Calculated properties

Q: What does DD-RSH-CAM give for the point defect In_Ge in diamond-cubic Ge (remark: this method missed its lab check)?
A: The highest stable charge is 0.00 e and the lowest stable charge is -1 e.

Task: estimate the ωB97M-V/SMD//B3LYP-D4 with no outer waters result for the substitution of H2O in [CeF(H2O)7]²⁺ by F⁻ to give [CeF2(H2O)6]⁺ in water (remark: this method missed its lab check; the method's mean absolute error on like measurements is 8.1 log units).
Answer: log10 of the binding constant at 25 °C 15.0 and standard Gibbs energy of reaction at 25 °C -85.7 kJ/mol

Q: What does PW6B95-D3(BJ)//ωB97X-D3(BJ) give for the gas-phase reaction Hf(CH3O)3Cp + Si(OH)2(OSiH3)2 → Hf(OSi(OH)(OSiH3)2)(CH3O)2Cp + CH3OH (second reactant: a molecular model of a geminal silanol; surface modeled: silica) (remark: not checked against measurements; the saddle lies below the separated products)?
A: The activation enthalpy at 298 K (from separated reactants, singlet path) is -52.7 kJ/mol.

Task: estimate the r2SCAN+rVV10 result for the (010) 180° domain wall in orthorhombic Pca21 ZrO2 (tetragonal distortion pattern preserved, polar layers offset by half a unit cell, strain perpendicular to the polar axis of 0% along a and -3% along b) (remark: not checked against measurements).
Answer: calculated band gap (of a single domain, on the supercell's k-mesh) 4.34 eV, calculated band gap (with the walls, on the supercell's k-mesh) 4.27 eV, valence band edge relative to a single domain's 0.08 eV and conduction band edge relative to a single domain's 0.02 eV

Q: What does harmonic transition-state theory on optB88-vdW//rev-vdW-DF2 give for the reaction CN* → C* + N* on Al-terminated θ-CuAl2(001) (remark: the same calculation in rev-vdW-DF2 missed its lab check on barriers; the surface itself rearranges)?
A: The log10 of the forward rate constant in s⁻¹ (200 °C) is -2.0, the log10 of the forward rate constant in s⁻¹ (300 °C) is 0.5, the log10 of the forward rate constant in s⁻¹ (400 °C) is 2.2 and the log10 of the backward rate constant in s⁻¹ (300 °C, per site at unit coverages) is -7.1.

Q: What does ωB97M-V//ωB97X-D3(BJ) give for the gas-phase dissociative ionization e⁻ + VO2F → VO2 + F⁺ + 2 e⁻ (remark: not checked against measurements)?
A: The thermochemical threshold energy at 0 K is 22.95 eV.

Q: What does r2SCAN give for an O atom (bonded to 2 In and 1 Ga; to 3 In and 1 Ga without the defect; 3.12 Å from the defect) at an O vacancy (charge 0; the missing O was bonded to 3 In and 1 Ga; nearest metals In at 1.4 Å, Ga at 2.1 Å, In at 2.3 Å, In at 2.6 Å and Zn at 3.3 Å) in amorphous In-Ga-Zn oxide (In:Ga:Zn = 3:2:1) (remark: not checked against measurements; a learned potential made the glass; it may ionize in a larger cell; with the core hole its sign may differ)?
A: The initial-state O 1s binding-energy shift (relative to its element's mean in the defect-free film) is -0.06 eV and the initial-state O 1s binding-energy shift (relative to the same atom without the defect) is -0.37 eV.

Task: estimate the HSE06 result for the V_Zn–Al_Ga center in InGaZnO4 (indium gallium zinc oxide) (space group P2/m) (Ga and Zn ordered in rows, charge -1, spin 1/2, about C1 symmetry, nucleus: Ga with 4 O at 1.83 to 1.89 Å, 2.39 Å from the atom with the most spin) (remark: this charge is never the stable one; the isotropic part lacks core polarization).
Answer: principal ⁶⁹Ga hyperfine value (smallest in size) -53.3 MHz, principal ⁶⁹Ga hyperfine value (middle in size) -55.9 MHz and principal ⁶⁹Ga hyperfine value (largest in size) -57.1 MHz